Calculated properties

r²SCAN run on DyZr3N2 (C2/c) finished: formation enthalpy = -1.26 eV per atom
r2SCAN+U run on Cu12Mo3O16(SO4)5 (Pm) finished: formation enthalpy = -1.32 eV per atom
r2SCAN+rVV10 run on YIF8 (P21) finished: formation enthalpy = -2.78 eV per atom
r²SCAN run on NaCaSb (P4/nmm) finished: formation enthalpy = -0.95 eV per atom
r2SCAN+U run on GdCu2O4 (C2/c) finished: formation enthalpy = -1.89 eV per atom
r²SCAN run on Mn2GaSi (Cmcm) finished: formation enthalpy = -0.17 eV per atom
r²SCAN run on W3Pb (P4/nmm) finished: formation enthalpy = 0.05 eV per atom
r²SCAN run on Ni4Pd13Sn3 (Imma) finished: formation enthalpy = -0.27 eV per atom
r²SCAN run on ZrNbSi2 (Pmn21) finished: formation enthalpy = -0.78 eV per atom
r2SCAN+rVV10 run on ScMgAsTe (Pnma) finished: formation enthalpy = -1.23 eV per atom
r²SCAN run on MgFeCo2 (R3m) finished: formation enthalpy = 0.09 eV per atom
r2SCAN+rVV10 run on Nb2Ni3P4 (P-3m1) finished: formation enthalpy = -0.73 eV per atom
r2SCAN+rVV10 run on HgCdSi2P4 (I-4) finished: formation enthalpy = -0.20 eV per atom
r²SCAN run on BaAl2Ge (Pmmn) finished: formation enthalpy = -0.41 eV per atom
r2SCAN+rVV10 run on La2Mg2Te5 (Cmc21) finished: formation enthalpy = -1.46 eV per atom
r²SCAN run on Nb7C2 (C2/m), no spin finished: formation enthalpy = -0.35 eV per atom
r²SCAN run on Y2Ti2Si3 (C2/c) finished: formation enthalpy = -0.75 eV per atom
r²SCAN run on Mn3Ni2Be20Al5 (R3m) finished: formation enthalpy = -0.21 eV per atom
r²SCAN run on Hf2TiNbAl2 (P-4m2) finished: formation enthalpy = -0.26 eV per atom
r2SCAN+rVV10 run on Mn3CoSb5 (C2221) finished: formation enthalpy = -0.15 eV per atom
r2SCAN+rVV10 run on TlAg2IO6 (R-3) finished: formation enthalpy = -0.41 eV per atom
r²SCAN run on RuB (P-6m2) finished: formation enthalpy = -0.36 eV per atom
r2SCAN+rVV10 run on Co2Al2S5 (P2/c) finished: formation enthalpy = -0.81 eV per atom
r2SCAN+rVV10 run on YRhGaSb3 (P4mm) finished: formation enthalpy = -0.66 eV per atom